DFT results

We ran SCAN+rVV10 on S2 Sb1 (C2, No. 5) and found that its computed lowest direct bandgap is 1.514 eV.
When Cu5 Zn1 (P4/mmm, No. 123) is calculated with DFT-PBEsol, the D_calc is 9.105 g/cm^3, the ⟨d_NN⟩ is 2.521 Å, the a-axis lattice constant is 2.567 Å, the c is 10.61 Å and the mean distance between the zinc site and the 12 closest atoms is 2.572 Å.
We ran HSE06+D3(BJ) on Cl4 In3 O4 V1 (Fmm2, No. 42) and found that its B_0 is 42 GPa.
We ran vdW-DF-cx on Ag4 Cu4 Ge1 (I4/mmm, No. 139) and found that its average DOS within approximately ±0.4 eV of the Fermi level is 0.280 states/eV per atom and its mixing enthalpy with respect to I4/mmm Cu8Ge and I4/mmm Ag8Ge is 104.1 meV/atom.
We ran DFT-r2SCAN on Au1 Br3 Cl1 K2 (Amm2, No. 38) and found that its average DOS within approximately ±0.4 eV of the Fermi level is 0.313 states/eV per atom and its highest zone-center phonon frequency of the computed cell is 234.7 cm⁻¹.
When As1 K2 Nb1 O6 (Fm-3m, No. 225) is calculated with vdW-DF2 (remark: doubtful: it includes the strain energy of another functional's geometry), the ΔE_f is -1.98 eV per atom.
We ran HSE12s on Cu1 Li2 (I4/mmm, No. 139) and found that its computed bandgap is 0.00 eV.
We ran DFT (LDA) on Al1 In6 P7 (I-4m2, No. 119) (remark: doubtful: it includes the strain energy of another functional's geometry) and found that its ΔE_f is -0.26 eV per atom.